Simulation summary

## Al3ZnCu4 (space group Pmma, no. 51), In_Al (site 1 of 3), 1 of 12 replaced
DFT-LDA results
remark: doubtful: it includes the strain energy of another functional's geometry
energy of substitution: 0.95 eV